Calculated properties

* barium manganese fluoride (Ba2MnF6) (I4/mmm): r2SCAN+U bulk over shear modulus 2.40, longitudinal sound speed 4.25 km/s, transverse sound speed 2.20 km/s, mean sound speed 2.46 km/s, Debye temperature 292 K, minimum lattice thermal conductivity 0.77 W/(m K)
* BiCY2 (P63/mmc): DFT-r2SCAN quadrupole coupling size (Bi) 807 MHz, highest NQR line (Bi) 135 MHz